Computed values

Formula	Symmetry	System	Method	Remark	Result
fluorine incorporated in place of oxygen in an amorphous oxide of In, Ga and Zn in the atomic ratio 1:1:2	-	O site originally coordinated by two Zn (1.94, 2.00 Å), one In (2.12 Å) and one Ga (2.14 Å)	HSE06	a learned potential made the glass; not checked against measurements; one site in one model; includes a lasting rearrangement of the glass	reaction energy of filling the O vacancy (negative if favourable) (from ½F2, charge 0 when empty and +1 when filled, Fermi level at the conduction band minimum) -3.91 eV; reaction energy of filling the O vacancy (negative if favourable) (from ½F2, charge +2 when empty and +1 when filled, Fermi level at the conduction band minimum) -5.08 eV
nitrided SiO2 on Si(110)	-	model's 4 Si atoms bonded to two N and two O in the amorphous SiO2 in a stack	PBEsol on HSE06 geometries	atoms' shifts narrowly missed their lab check; one small model of the interface; the frozen core made Si's shifts 12% too large in test molecules; includes this model's interface dipole	mean initial-state Si 2p binding-energy shift (relative to the mean line inside the Si) 1.06 eV; lowest initial-state Si 2p binding-energy shift (relative to the mean line inside the Si) 0.71 eV; highest initial-state Si 2p binding-energy shift (relative to the mean line inside the Si) 1.25 eV
amorphous In-Ga oxide (In:Ga = 1:2)	-	In atom (neighbours O at 2.12, 2.14, 2.15 and 2.31 Å; nearest metal Ga at 3.00 Å; 2.0 Å from the defect) with the most spin in its sphere at an O vacancy (charge +1; the missing O was bonded to 1 In and 3 Ga; nearest metals In at 2.0 Å, Ga at 2.1 Å, Ga at 2.2 Å, Ga at 2.4 Å and Ga at 3.1 Å)	HSE06 on r2SCAN geometries	a learned potential made the glass; this form is never the stable one in HSE06	net s spin on the atom (in its PAW sphere) 0.176 electrons; net p spin on the atom (in its PAW sphere) 0.061 electrons; net d spin on the atom (in its PAW sphere) 0.008 electrons
InGaZnO4	P2/m	vacancy–Ga defect pair (v(In)–Ga(Zn)), Ga/Zn row ordering, q = -1, S = 1/2, In site with 6 O neighbors at 2.19 Å on average, near-Cs symmetry	HSE06	-	net spin on all the Ga atoms 0.00 electrons; net spin on all the In atoms -0.01 electrons; net spin on all the O atoms 1.01 electrons; net spin on all the Zn atoms 0.01 electrons
reaction CH3C(C)CHC(CH2)CH2* + O* → CH3C(C)CC(CH2)CH2* + OH* on the Ru(10-15) surface	-	-	r2SCAN+rVV10//rev-vdW-DF2	not checked against measurements	reaction energy (each species adsorbed separately) 0.49 eV
Si	-	Pt in an interstitial position, charge +1, spin 1/2, about C2h symmetry, nucleus: Pt with 6 Si at 2.38 to 2.43 Å, part of the defect, 2.38 Å from the atom with the most spin	PBEsol on HSE06 geometries	probably depends on the cell's size	net spin on the atom (in its Voronoi cell) 0.034 electrons
reaction Sc(acac)* → Sc(CH3C(O)CHC(CH2)O)* + H* on Sc/Si-terminated ScSi(010) (axes c < a < b)	-	acac: acetylacetonate	harmonic transition-state theory on rev-vdW-DF2	this method missed its lab check on barriers; the program warned about an electronic state; the barrier may be too low, as DFT didn't follow the whole path	log10 of the forward rate constant in s⁻¹ (200 °C) 5.5; log10 of the forward rate constant in s⁻¹ (300 °C) 6.7; log10 of the forward rate constant in s⁻¹ (400 °C) 7.6; log10 of the backward rate constant in s⁻¹ (300 °C, per site at unit coverages) 7.7
a-InGaZnO (In:Ga:Zn = 5:1:3)	-	O atom (bonded to 4 In at 2.18 to 2.47 Å), melt-quench model no. 1, without defects	HSE06 on r2SCAN geometries	such values missed their lab check; a learned potential made the glass	quadrupole coupling C_Q of ¹⁷O 2.83 MHz
removal of a neutral OH fragment from PdO(OH)⁺ in vacuum to leave PdO⁺	-	-	ωB97M-V//ωB97X-D3(BJ)	not checked against measurements; spin-contaminated	dissociation energy at 0 K 1.47 eV
SiMe3(OH) adsorbed on TiN(111), with a full layer of NH in the places of the next N	-	associative (non-dissociative) adsorption at 1.08 nm⁻²	r2SCAN+rVV10	an idealized termination	shortest hydrogen bond (O-H···N, from the adsorbate's H to the acceptor) 2.34 Å; largest change in Si-C bond length on adsorption 0.013 Å; largest change in O-H bond length on adsorption 0.012 Å
ZnTe	-	Zr substituting for Zn, using elemental reference phases for the atomic chemical potentials	r2SCAN+rVV10 with HSE06 band edges	not checked against measurements	formation energy with Fermi level in mid gap 0.98 eV; most stable charge with Fermi level in mid gap 1 e
gaseous SnF2Cl	-	name: chlorodifluorotin	binary-encounter-Bethe (BEB) theory on Hartree-Fock orbitals with an ωB97M-V threshold	not checked against measurements	total electron-impact ionization cross section at 12 eV 0.0959 Å²; total electron-impact ionization cross section at 15 eV 0.525 Å²; total electron-impact ionization cross section at 20 eV 1.98 Å²; total electron-impact ionization cross section at 30 eV 4.53 Å²; total electron-impact ionization cross section at 50 eV 6.86 Å²; total electron-impact ionization cross section at 70 eV 7.58 Å²
monoclinic HfO2	P21/c	Fe in an interstitial position, S = 2 center with charge +2, pseudo-C_i symmetry	DD-PBE0 on HSE06 geometries	-	net spin on all the Fe atoms 3.60 electrons; net spin on all the Hf atoms -0.03 electrons; net spin on all the O atoms 0.43 electrons
w-GaN:Y with Y at 16.7% of cation sites	-	(0001) film, in-plane biaxial strain -2%, a single quasi-random Ga40Y8N48 configuration	r²SCAN	not checked against measurements	lattice constant a 3.226 Å; lattice constant c 5.341 Å
wurtzite AlN doped with Zr (6.25% of cation sites), charge-compensated by cation vacancies (2.08% of cation sites)	-	stress-free, Al44Zr3N48 SQS supercell, one configuration	HSE06	the same calculation in r2SCAN+rVV10 missed its lab check	optical permittivity perpendicular to c 4.35; optical permittivity along c 4.55
O adatom on a freestanding 2H-WSe2 monolayer	-	-	HSE06	the same atoms are lower as another defect; not checked against measurements	formation energy when neutral (from O2 gas) 0.67 eV
gas-phase dissociative electron attachment e⁻ + Sr(C5Me5) → Sr + C5Me5⁻	-	-	ωB97M-V//ωB97X-D3(BJ)	not checked against measurements	thermochemical threshold energy at 0 K 1.19 eV
pristine rhodium (111) substrate	-	C atom (bonded to 3 F and C; C-F 1.34 to 1.35 Å, C-C 1.52 Å) of intact adsorbed hexafluoroacetylacetone (enol), coverage = 1.01/nm2	RPBE ΔSCF on r2SCAN+rVV10 geometries	its lab check passed, but had no case like this	core-level C 1s binding energy (from the Fermi level, calibrated to one measured line) 290.86 eV
thermal ALD of NiAl on Al/Ni-terminated NiAl(110) from NiCp(NO), then Al(C2H5)3	-	doses: 10 Pa for 2 s then 100 Pa for 10 s, with 5 s purges	a mean-field microkinetic model on optB88-vdW//rev-vdW-DF2 (worse than guessing on published processes)	this model missed its lab check; the model has no sink for the precursor's carbon, so any that stays limits growth; no growth of NiAl, with solid AlN favoured; that may be false, as this functional puts deposition too far uphill	net Al growth per cycle (100 °C) 0.00 atoms/nm²; net Ni growth per cycle (100 °C) 0.00 atoms/nm²; net Al growth per cycle (200 °C) 0.00 atoms/nm²; net Ni growth per cycle (200 °C) 0.00 atoms/nm²
sandwich of non-crystalline Al2O3 between tungsten (110) slabs enriched in oxygen by 6.2 atoms per nm²	-	W atom (bonded to 2 O at 2.02 to 2.20 Å and 7 W at 2.61 to 3.27 Å; in the electrode's outer plane) in a stack	LAK ΔSCF on r2SCAN geometries	atoms' shifts narrowly missed their lab check; one small model of the interface; the stack has a lower, rebuilt form	core-level W 4f7/2 binding energy (from the Fermi level, calibrated to one measured line) 31.56 eV; core-level W 4f binding-energy shift (relative to the mean line inside the electrode) 0.36 eV
gas-phase dissociative electron attachment e⁻ + CuCp2 → CuCp⁻ + Cp	-	-	r2SCAN-D4//ωB97X-D3(BJ)	not checked against measurements; a structure keeps a stray imaginary mode	thermochemical threshold energy at 0 K 1.39 eV
ε-Au3In	-	in the setting with a < b	PBEsol	not checked against measurements	electron-phonon coupling constant λ 0.472; transport electron-phonon coupling constant λ_tr (along a) 0.492; transport electron-phonon coupling constant λ_tr (along b) 0.541; transport electron-phonon coupling constant λ_tr (along c) 0.492; logarithmic average phonon energy ω_log 6.62 meV
CH4 adsorbed on Si-terminated tetragonal MoSi2(112)	-	-	r2SCAN+rVV10//rev-vdW-DF2	the same calculation in rev-vdW-DF2 missed its lab check on binding energies	harmonic free energy of adsorption at 10 Pa (200 °C) 0.65 eV; harmonic free energy of adsorption at 10 Pa (300 °C) 0.80 eV; harmonic free energy of adsorption at 10 Pa (400 °C) 0.95 eV
B1 ScSe	-	-	r2SCAN + Boltzmann transport with electron-phonon scattering	this method missed its lab check; the lattice has imaginary phonons at 295 K in one or more functionals; the mean free path is too short for Boltzmann transport to be reliable; the phonons aren't converged	phonon-limited resistivity at 295 K 68.6 μΩ cm; electron mean free path at 295 K, as ρλ over the phonon-limited resistivity 1.39 nm
wz-AlN:Ga,Lu with 4.17% Ga and 4.17% Lu as percentages of all cation sites	-	stress-free, Al44Ga2Lu2N48 SQS supercell, one configuration	PBEsol	-	static permittivity perpendicular to c (at fixed strain) 8.56; static permittivity along c (at fixed strain) 10.17
MgCl2(10-14) facet	-	reaction Mg* + Cl* + C2H6(g) → Mg(C2H5)* + HCl(g) at a top Mg atom (originally bonded to 5 Cl), 1.56 nm² surface cell	HSE06-D3(BJ)//r2SCAN+rVV10	not checked against measurements	reaction energy of the ligand's uptake 2.87 eV
solid Hf(C7H7)(C5H5) (C7H7 has SMILES C1=CC=C[CH-]C=C1)	-	molecular crystal, space group Pnma, 4 formula units per primitive cell, hypothetical packing copied from the Zr analogue	PBE0-D4//rev-vdW-DF2	the same calculation in rev-vdW-DF2 missed its lab check on differences between like compounds	static sublimation energy (no vibrations) 92.8 kJ/mol; sublimation enthalpy at 298 K 86.7 kJ/mol; D4 dispersion part of the static sublimation energy 89.9 kJ/mol
amorphous SiO2 with 4.1 OH per nm²	-	etch step (*O)3Si(OH) + SF4(g) → (*O)3SiF + SF3(OH)(g) (SF4 replacing OH), at a site where one Si atom starts bonded to O at 1.59, O at 1.61, O at 1.64, O at 1.65 Å, 1.45 nm² cell	RPBE//r2SCAN+rVV10	r2SCAN+rVV10 missed its lab check on barriers; one patch of a glass that a learned potential made; one site of one small amorphous model; the surface is metastable, as it has a lower form	activation barrier (from the adsorbed state) 1.50 eV; transition-state energy (relative to the separated reactants) 1.46 eV; reverse barrier (from the adsorbed products) 1.45 eV
LiSr2Ge3	Fmmm	r2SCAN structure, axes a < b < c	PBEsol	-	mean Fermi velocity 3.20 ×10⁵ m/s
As_2O≡Ga• centre near the interface of Al2O3 on cation-terminated In0.5Ga0.5As(001)	-	0.5 Å into the In0.5Ga0.5As from interface 2, the lower cation-terminated (001) face of In0.5Ga0.5As against Al2O3, total charge 0, reaction: Ga-H + HF → Ga-F + H2	HISS	one path at one site in one model; not checked against measurements	forward barrier 0.18 eV; reverse barrier 0.87 eV; reaction energy (final less initial state) -0.69 eV
bare NiSi(010), in the setting Pnma, whose b is the shortest axis	-	I atom (in I2Si; bonded to Si, and to Ni of the surface; one of 2 alike) of reacted SiI4 (split into I2Si (on Ni and Si) and 2 × I (on Ni and Si)), coverage 0.89 per nm²	RPBE ΔSCF on r2SCAN+rVV10 geometries	not checked against measurements; the thin slab distorts; the surface is metastable, as it has a lower form; other products may be lower	core-level I 3d5/2 binding-energy shift (relative to I bonded to Si in gaseous SiI4, after adding the adsorbate-free surface's work function) -2.21 eV
N + V system (two neutral atoms in free space)	-	zero of energy at infinitely separated atoms, lowest electronic state obtained	scalar-relativistic LDA	not checked against measurements	interaction energy (0.35 Å apart) 974.3 eV; interaction energy (0.4 Å apart) 703.5 eV; interaction energy (0.45 Å apart) 518.7 eV; interaction energy (0.5 Å apart) 382.1 eV; interaction energy (0.6 Å apart) 203.9 eV; interaction energy (0.7 Å apart) 107.4 eV